HfSeTe, free-standing 2D crystal, under an in-plane biaxial strain of +3.6% | PET-OMat-S (machine-learned potential) | wavenumber of the lowest-lying optical phonon at the Brillouin zone centre (negative if imaginary): 34.23 cm-1
monoclinic CaBrCl (P2/m), +2.4% biaxial strain parallel to (001), zero out-of-plane strain | PBEsol (remark: without LO-TO splitting) | highest phonon wavenumber at q = 0 (without LO–TO splitting): 214 cm-1